First-principles data

Compound  Space group  Case  Functional  Theoretical band gap [eV]  observed
rhombohedral indium monosulfide  R3m  with the lattice vectors of InSe  HSE06@PBE  0.8  unstrained InS (β, orthorhombic, Pnnm): band gap = 2.07 eV (indirect)